First-principles data

Crystal	Space group	System	Method	Remark	Result
Au₃MgZn₂ intermetallic	P3̄m1	-	GGA-PBE	-	density of states within about 0.4 eV of the Fermi level 0.236 states/eV per atom
NaPb3	Pm-3m	In substituting for Pb, 4.17% In	DFT-LDA	-	density of states within about 0.4 eV of the Fermi level 0.398 states/eV per atom
Sn2S3Te	P3m1	-	r2SCAN+rVV10	-	density of states within about 0.4 eV of the Fermi level 0.220 states/eV per atom
ZrMo₂ intermetallic	I4₁/amd	at a (001) biaxial strain of -0.8%	GGA-PBEsol	-	density of states within about 0.4 eV of the Fermi level 0.624 states/eV per atom
Cu₂Sr₂SiGe	Pmm2	neutral missing germanium atom, 24-atom host supercell	GGA-PBEsol	-	density of states within about 0.4 eV of the Fermi level 0.486 states/eV per atom
In₃P₂As	I4/mmm	silicon on the indium site (next to 1 As and 5 P), 1 out of 15	r²SCAN	-	density of states within about 0.4 eV of the Fermi level 0.387 states/eV per atom
ReMoS₂Te₂	Imm2	-	r²SCAN	-	density of states within about 0.4 eV of the Fermi level 0.408 states/eV per atom
Si5C	C2/m	neutral Si vacancy (site 3 of 5), 24-atom cell	RPBE	-	density of states within about 0.4 eV of the Fermi level 0.212 states/eV per atom
NbMo₃Se₈ (niobium molybdenum selenide)	Pmm2	-	rev-vdW-DF2	doubtful	density of states within about 0.4 eV of the Fermi level 0.289 states/eV per atom
Co₂NiSi₆ (cobalt nickel silicide)	I4/mmm	platinum on the nickel site, 1 out of 5	GGA-PBE	-	density of states within about 0.4 eV of the Fermi level 0.253 states/eV per atom
Hf₂ZrTiSe₈ (hafnium zirconium titanium selenide)	P3̄m1	-	r2SCAN+D3(BJ)	-	density of states within about 0.4 eV of the Fermi level 0.115 states/eV per atom
SrPd₂As₂ (strontium palladium arsenide)	P4/nmm	-	GGA-PBE	-	density of states within about 0.4 eV of the Fermi level 0.487 states/eV per atom
Sc₅Si₃ (scandium silicide)	P6₃/mcm	titanium on the scandium site (8-fold site), 10% Ti substitution	r²SCAN	doubtful: the average over energy may be far from the value at the Fermi level itself, and can even change the other way	density of states within about 0.4 eV of the Fermi level 0.672 states/eV per atom
InAl₂B₃Sb₃As₃	Cm	-	r²SCAN	-	density of states within about 0.4 eV of the Fermi level 0.078 states/eV per atom; energy of mixing from Al2InB3Sb6 and Al2InB3As6 in the Cm structure 90.62 meV/atom
MoNbS₂Se₂	P6̄m2	neutral missing molybdenum atom, 24-atom host supercell	rev-vdW-DF2	-	density of states within about 0.4 eV of the Fermi level 0.711 states/eV per atom
WAlN₂ (tungsten aluminum nitride)	P3m1	cobalt on the aluminum site, 25% Co substitution	r²SCAN	-	density of states within about 0.4 eV of the Fermi level 0.453 states/eV per atom
rocksalt niobium(IV) carbide	-	tin on the niobium site, 25% Sn substitution	PBEsol+SOC	-	density of states within about 0.4 eV of the Fermi level 0.440 states/eV per atom
IrPtSi₂ (iridium platinum silicide)	P2₁/m	neutral missing platinum atom, 32-atom host supercell	GGA-PBE	-	density of states within about 0.4 eV of the Fermi level 0.202 states/eV per atom
fcc iridium	-	neutral iridium vacancy, 27-atom host supercell	LAK	doubtful: the average over energy may be far from the value at the Fermi level itself, and can even change the other way	density of states within about 0.4 eV of the Fermi level 0.920 states/eV per atom
AuSn₂ intermetallic	Fm3̄m	neutral missing gold atom, 24-atom host supercell	GGA-PBEsol	-	density of states within about 0.4 eV of the Fermi level 0.485 states/eV per atom
Sn₃TiS₄Te₂Se₂	C2/m	-	WC	-	density of states within about 0.4 eV of the Fermi level 0.372 states/eV per atom
rock-salt YAs	Fm-3m	-	LAK	-	density of states within about 0.4 eV of the Fermi level 0.069 states/eV per atom
CoNi₄Al₂Si₃ (cobalt nickel aluminum silicide)	Amm2	-	DFT-LDA	-	density of states within about 0.4 eV of the Fermi level 0.391 states/eV per atom
Ag₂CuSn intermetallic	Pmn2₁	gallium on the tin site, 1 out of 8	GGA-PBEsol	-	density of states within about 0.4 eV of the Fermi level 0.268 states/eV per atom